Calculated properties

At the WC level, PbMgCd₂Zn₂Se₆ in Cm (remark: doubtful: this method may have relaxed the cell to another structure than the given one) shows a hole mass (harmonic mean over directions) of 1.091 m_e.

According to r2SCAN, intermetallic VMnAl₂ in F4̄3m has a hole mass (harmonic mean over directions) of 0.511 m_e.